## reaction Ti(NH3)CpCl2* → Ti(NH3)CpCl* + Cl* on N/Ti-terminated TiN(100)
rev-vdW-DF2 results
remark: this method missed its lab check
forward barrier E_a,fwd, referenced to the adsorbed reactant: 0.20 eV

## metathesis reaction InCl3 + SiH(CH3)3 → InHCl2 + SiCl(CH3)3 in the gas phase
ωB97M-V//ωB97X-D3(BJ) results
remark: not checked against measurements
ΔH_r(T = 298 K): -29.9 kJ/mol
Gibbs free energy change for the reaction at 100 °C and 1 bar: -32.8 kJ/mol
Gibbs free energy change for the reaction at 200 °C and 1 bar: -34.2 kJ/mol
Gibbs free energy change for the reaction at 300 °C and 1 bar: -35.7 kJ/mol
Gibbs free energy change for the reaction at 400 °C and 1 bar: -37.3 kJ/mol

## amorphous 1:3:6 indium-gallium-zinc oxide, O atom (bonded to 4 Zn; 3.09 Å from the defect) at interstitial H (charge +1; as a hydroxyl; nearest metals Zn at 2.4 Å, Zn at 2.4 Å, Zn at 2.5 Å, Ga at 2.6 Å and Zn at 2.6 Å)
DFT-r2SCAN results
remark: not checked against measurements; a learned potential made the glass; without the cell's charged background, about 0.2 eV higher per unit of positive charge; with the core hole its sign may differ
O 1s XPS binding energy shift (initial-state approximation) referenced to the mean of all O sites in the defect-free film: -0.20 eV
ΔE_B(O 1s, initial state) with respect to the same site in the defect-free cell: -0.04 eV

## the reaction HCOOH* → COOH* + H* on Ru(0001) precovered with 1.3 cod per nm², 1.59 nm² cell, cod: 1,5-cyclooctadiene
rev-vdW-DF2 results
remark: this method missed its lab check on clean surfaces' barriers; the clean surface's cell may differ in width
ΔE_a,app (covered − clean), with gas-phase reference states: 0.12 eV

## intermediate of the gas-phase protolysis Pt(MeCp)(CH3)2I + HI → Pt(MeCp)(CH3)I2 + CH4, 2S + 1 = 1, sole reacting bonds: old Pt-C, new H-C
ωB97X-D3(BJ) results
ΔS(298 K, 1 bar) relative to separated reactants: -143.3 J/(mol K)
additional inter-reactant Pt–H bond distance: 1.89 Å
Mayer bond order of the additional Pt–H bond between the two reactants: 0.21
sum of Hirshfeld atomic charges Σq over the fragment from reactant 1: 0.62 e

## reaction Sc(MeCp)* + H* → Sc* + MeCpH* on Sc/Si-terminated ScSi(010) (axes c < a < b), MeCpH: 1-methylcyclopentadiene
optB88-vdW//rev-vdW-DF2 results
remark: this method puts whole depositions too far uphill
surface reaction energy ΔE, each adsorbate in its own cell: 1.77 eV

## OCH3-terminated α-cristobalite SiO2(101) (4.9 OCH3/nm²), surface O atom (bonded to 2 Si, and to Hf of the adsorbate; 2.2 Å below the adsorbate-free surface's top heavy atom) beside intact adsorbed HfCl4, adsorption density 0.61 nm⁻²
r²SCAN+rVV10 results
smallest bond length d(O–Si): 1.64 Å
largest bonded O–Si distance: 1.66 Å
O(surface)-Hf(adsorbate) bond distance: 2.51 Å

## monoclinic hafnium(IV) oxide, (Ba_Hf + F_O) complex, charge -1, on the O site with 3 Hf at 2.04 to 2.14 Å, atom: Hf with 6 O at 2.04 to 2.21 Å and 1 F at 2.05 Å, 2.1 Å from the defect
HSE06 ΔSCF on r²SCAN geometries results
remark: such values missed their lab check, which had only other elements; the frozen core may make Hf's shifts 10 to 20% too large
change in hafnium 4f binding energy from its perfect-crystal value: 0.14 eV

## wurtzite aluminium nitride, (Be_Al + S_N) complex, charge 0, atom: S with 1 Be at 2.12 Å and 3 Al at 2.20 to 2.24 Å, part of the defect
HSE06 ΔSCF on r²SCAN geometries results
remark: such values missed their lab check, which had only other elements
S 2p BE shift referenced to the sulfur-on-nitrogen defect with charge +1: -0.89 eV

## breaking of the germanium–germanium bond in Ge(GeH3)3-GeH3 (a molecular model of germanium) by the OH⁻ anion with the N(CH3)4⁺ cation in water, 1 M pre-complexed etchant, +3 explicit H2O, direct reaction, no adduct formed
ωB97M-V/C-PCM//B3LYP-D4 results
remark: this method missed its lab check; no saddle was found, so a constrained structure stands in for it
Gibbs energy at 25 °C of transition state 1 (Ge–O formation with Ge–Ge scission) with respect to the infinitely separated reactants: 90.3 kJ/mol

## amorphous In-Ga-Zn oxide (In:Ga:Zn = 1:1:2), O atom (bonded to 3 In and 1 Zn; 2.66 Å from the defect) at interstitial H (charge +1; as a hydroxyl; nearest metals Zn at 2.4 Å, In at 2.6 Å, In at 2.7 Å, Zn at 2.9 Å and Zn at 3.0 Å)
DFT-r2SCAN results
remark: not checked against measurements; a learned potential made the glass; without the cell's charged background, about 0.2 eV higher per unit of positive charge; with the core hole its sign may differ
O 1s XPS binding energy shift (initial-state approximation) referenced to the mean of all O sites in the defect-free film: -0.09 eV
ΔE_B(O 1s, initial state) with respect to the same site in the defect-free cell: 0.18 eV

## clean MgO(100), C atom (bonded to 3 H and N; one of 6 alike) of intact adsorbed ZrCp(NMe2)3, adsorption density 0.71 nm⁻²
r²SCAN ΔSCF on r²SCAN+rVV10 geometries results
remark: not checked against measurements; a bond of the surface opens
C 1s core-level shift relative to C bonded to 3 H and N in gas-phase ZrCp(NMe2)3: -0.80 eV
initial-state part of the C 1s shift (relative to C bonded to 3 H and N in gaseous ZrCp(NMe2)3): 0.26 eV

## product complex of the gas-phase ligand exchange Co(tmeda)Cl2 + SiH(CH3)3 → CoH(tmeda)Cl + SiCl(CH3)3, quartet; tmeda: tetramethylethylenediamine
ωB97M-V//ωB97X-D3(BJ) results
remark: not checked against measurements
H − H(separated reactants) at 298 K: 37.9 kJ/mol

## Al2O3/4H-SiC(0001) interface, O atom (bonded to 3 Al at 1.77 to 1.81 Å; 4.1 Å from the defect's centre; 4.4 Å into the amorphous Al2O3 from the interface at the C face (000-1) of 4H-SiC) at an O vacancy (charge +2; 2.1 Å into the amorphous Al2O3 from the interface at the C face (000-1) of 4H-SiC) in a stack
r²SCAN ΔSCF on HSE06 geometries results
remark: atoms' shifts narrowly missed their lab check; one small model of the interface; includes a wider rearrangement of the stack
core-level shift (CLS) of O 1s from its mean binding energy inside the pristine (defect-free) amorphous Al2O3: 1.05 eV

## monoclinic gallium sesquioxide, Pb_Ga center, charge -1, on the Ga site with 6 O at 1.94 to 2.07 Å, atom: Pb with 6 O at 2.28 to 2.47 Å, part of the defect
DFT-r2SCAN results
ground-state q_Bader(Pb): 1.41 e

## interstitial O near the interface of amorphous Al2O3 on amorphous InGaZn4O7, 4.3 Å into the amorphous InGaZn4O7 from interface 1, bonded to 1 Ga + 1 In + 2 Zn at charge 0, bonded to 2 Al + 1 In + 1 Zn at charge -2
DFT-HSE06 results
remark: one site in one model; the defect moves or rebonds away from this site
total spin moment in charge state 0: 0.00 μ_B
d(O–Ga), shortest bond of the O atom, q = 0: 1.810 Å
IAO atomic charge of O for the defect in charge state 0: -1.04 e

## the gas-phase dissociative ionization e⁻ + MoCl6 → MoCl5 + Cl⁺ + 2 e⁻
CCSD(T)//ωB97X-D3(BJ) results
remark: not checked against measurements; some of this molecule's thresholds have a large triples correction
thermochemical threshold E_th(0 K): 14.17 eV

## rearranged form of bare monoclinic ZrO2(001), after replacing 0.9 O per nm² by S, 1.07 nm² slab cell
HSE06//r²SCAN+rVV10 results
valence-band maximum (VBM) of the upper half-slab on the absolute vacuum scale: -7.56 eV
E_CBM − E_vac for the slab's top half: -3.35 eV

## Al(111) (clean), band of the Al-C stretch of C bonded to Al and O (one mode per cell) at the reacting site after the step Mo(CO)6 → Mo(CO)5* + CO*, 1.1 nm² per periodic cell
rev-vdW-DF2 results
remark: such values missed their lab check in r2SCAN+rVV10; the product may have lower forms
harmonic vibrational wavenumber ν̃: 377 cm⁻¹

## transition state 2 for aqueous-phase rupture of the Si–Ge bond by H₂O in a SiF3-Ge(SiH3)3 cluster representing SiGe, 3 further explicit waters, in pure water, associative path; at this point: Si-Ge breaks
B3LYP-D4/C-PCM results
length of the Si–Ge bond to the leaving group: 3.104 Å
magnitude of the imaginary vibrational frequency: 76 cm⁻¹

## fully H-covered Ge(111) surface (one terminal H per first-layer Ge), band of the bend of GeH bonded to three Ge (18 modes per cell), 1.2 nm² per periodic cell
r²SCAN+rVV10 results
remark: not checked against measurements
IR band intensity per simulation cell (electric field along the surface normal): 0.0 km/mol

## transition-state structure for Si diffusing into the Nb(110) slab, 1.6 Si per nm², connecting the most stable surface site and the most stable site between 2.15 and 4.3 Å deep
rev-vdW-DF2 results
remark: the saddle leads to a state with a displaced host atom
Si z-coordinate relative to the top atoms of the clean slab (positive towards vacuum): -2.22 Å
distance between Si and the closest Nb atom: 2.32 Å
Bader charge of the silicon atom: -0.78 e

## amorphous Ga-Zn-O with Ga:Zn = 1:2, O atom (bonded to 1 Ga and 2 Zn; to 2 Ga and 1 Zn without the defect; 3.60 Å from the defect) at interstitial H (charge -1; as a hydroxyl; nearest metals Ga at 2.3 Å, Ga at 2.5 Å, Ga at 2.5 Å, Zn at 3.0 Å and Zn at 3.5 Å)
DFT-r2SCAN results
remark: not checked against measurements; a learned potential made the glass; metals trap two of the electrons, and in HSE06 such forms are almost never as stable as charge +1; without the cell's charged background, about 0.2 eV higher per unit of positive charge; with the core hole its sign may differ
O 1s XPS binding energy shift (initial-state approximation) referenced to the mean of all O sites in the defect-free film: -0.65 eV
ΔE_B(O 1s, initial state) with respect to the same site in the defect-free cell: -0.75 eV

## tungsten-doped cubic SrTiO3 (space group Pm-3m), 6.25% Ti-site substitution, 1.0×10²¹ cm⁻³, periodic charge-neutral doping, pristine r2SCAN lattice constants, SOC not included
LAK on r²SCAN geometries results
remark: the same calculation in HSE06 missed its lab check
rigid-band electron optical effective mass of the undoped host at equal carrier density: 0.818 m_e
unscreened intraband plasma energy ħω_p of the dopant-free host with the Fermi level rigidly shifted to the same electron density: 1.88 eV

## HfSiO4 [I41/amd], N on O's site, net spin 0 μB at charge +1 and 1 μB at charge 0
DD-r²SCAN results
remark: one charge is never the lowest (negative U); the same atoms are lower as another defect; the spin is unsure
offset ΔQ of the potential energy curve minima for charge states +1 and 0: 5.95 amu^½ Å
maximum atomic displacement between charge states +1 and 0: 0.89 Å

## amorphous 1:1:4 indium-gallium-zinc oxide, Zn atom (neighbours O at 1.97, 2.01 and 2.01 Å; H at 1.65 Å; nearest metal Zn at 2.57 Å; 1.65 Å from the defect) at an O vacancy holding one H (charge +1; as H on metal; the missing O was bonded to 1 In and 2 Zn; nearest metals Zn at 1.7 Å, Zn at 1.7 Å, Zn at 2.8 Å, In at 3.0 Å and In at 3.3 Å)
LAK ΔSCF on r²SCAN geometries results
remark: not checked against measurements; a learned potential made the glass; includes a lasting rearrangement of the glass; without the cell's charged background, about 0.2 eV higher per unit of positive charge
zinc 2p core-level binding energy minus its mean value in the film without defects: 0.22 eV

## copper dialuminide [I4/mcm], Re_Cu center, chemical potentials bounded by the elemental phases or spontaneous vacancy formation, competing compounds not considered
optB86b-vdW on r²SCAN geometries results
remark: not checked against measurements
solution energy of Re under Cu-rich conditions, relative to bulk Re: 0.54 eV
solution energy of Re under Al-rich conditions, relative to bulk Re: 0.06 eV

## gaseous As(NH2)(NHtBu)2, name: aminobis(tert-butylamino)arsine
binary-encounter-Bethe (BEB) theory on G0W0 levels//ωB97X-D3(BJ) results
remark: not checked against measurements
8 eV total electron ionisation (EI) cross-section: 0.0414 Å²
10 eV total electron ionisation (EI) cross-section: 0.608 Å²
12 eV total electron ionisation (EI) cross-section: 1.76 Å²
15 eV total electron ionisation (EI) cross-section: 5.39 Å²
20 eV total electron ionisation (EI) cross-section: 13.4 Å²
30 eV total electron ionisation (EI) cross-section: 24.9 Å²

## amorphous In-Zn oxide (In:Zn = 1:1), O atom (bonded to 2 In and 1 Zn at 1.94 to 2.21 Å), defect-free, quenched sample 6
LAK on r²SCAN geometries results
remark: such values missed their lab check; a learned potential made the glass
oxygen-17 quadrupolar coupling C_Q: 3.89 MHz

## H interstitial near the amorphous Y2O3/amorphous SiO2 interface, depth 5.6 Å in amorphous Y2O3 measured from interface 2, bonds to 1 O and 1 Y in the +1 charge state and to 4 Y in the -2 state
HISS results
remark: one site in one model; a metastable level in HSE06; the H stays a proton, with its electrons on the stack's own atoms; the same calculation in HSE06 missed its lab check
+1/0 trap level above the valence band edge of amorphous Y2O3: 4.43 eV

## atomic silicon adsorbed on the Al–Ru-terminated (110) surface of RuAl, 1.3 silicon atoms per square nanometre, energetically most favourable site
RPBE on rescaled rev-vdW-DF2 geometries results
remark: the same calculation in rev-vdW-DF2 missed its lab check on pure metals
adsorption energy of Si referenced to solid Si, negative if exothermic: -1.05 eV

## clean Au(100) surface after uptake of 8.9 I atoms/nm², removal of one surface atom as AuI3(g), 1.34 nm² slab cell
r²SCAN+rVV10 results
remark: not checked against measurements; a rebuilt layer, which a real surface needn't reach; an upper bound
lowest-energy removal cost among the sites examined, any ligands taken off the surface: 1.98 eV